Computed values

LDA+U predicts that Cd substituting for Ti in TiRuO3 (P21/m) (1 in 8) (remark: doubtful: a missing or small moment may come from starting with too little spin, or none) has a net magnetic moment of the simulation cell (spin only) of 0.000 Bohr magnetons and a largest local spin magnetic moment μ_spin of 0.000 Bohr magnetons.

r2SCAN meta-GGA predicts that Zr2ZnAl (Amm2, no. 38) has an average volume per atom of 19.3 Å³ per atom.

HISS predicts that BaAgCrTe3(010) surface (P21/m, no. 11) (film thickness 8.5 Å) (remark: doubtful: the k-points may have missed a band edge, or a crossing of bands) has a calculated band gap of 0.18 eV.

RS-DDH gives stillwellite-type SrBPO5 a calculated largest gap near E_F of 9.279 eV and a calculated HOMO-LUMO gap of 9.279 eV.

TASK gives NbMoPt4 (Pmmm, no. 47) a near-Fermi-level density of states (DOS, window half-width ≈ 0.2 eV) of 0.541 states/eV per atom.

WC gives Ba6Sr5Ca (C2/m, no. 12) a near-Fermi-level density of states (DOS, window half-width ≈ 0.4 eV) of 1.191 states/eV per atom.

mBEEF predicts that Ba2Ag6In(10-11) surface (P-3m1, no. 164) (film thickness 8.2 Å) has a near-Fermi-level density of states (DOS, window half-width ≈ 0.2 eV) of 0.547 states/eV per atom.

MS0 gives a neutral Ge-on-Rh antisite (5-fold site) in Rh5Ge7 (I4mm) (36-atom cell, Ge-rich) (remark: doubtful: it includes the strain energy of another functional's geometry) a ΔE_f of 1.73 eV.

HSE06+D3(BJ) gives In7FeSe8 (P3m1, no. 156) (closely spaced impurity pair) (remark: doubtful: the run may have ended in a false, metastable or unconverged electronic or spin state) a calculated HOMO-LUMO gap of 0.000 eV.

MACE-MPA-0 (machine-learned potential) gives ordered In0.8Al0.2P0.6As0.4 (Imm2, no. 44) an average volume per atom of 26.4 Å³ per atom.

EAM (force field) gives CoAgCu (C2/m, no. 12) an average volume per atom of 13.7 Å³ per atom.

GGA-PBEsol predicts that MgAl2GeN4(100) surface (I-42m, no. 121) (film thickness 6.8 Å) has a surface energy per unit area of 3.59 J/m^2.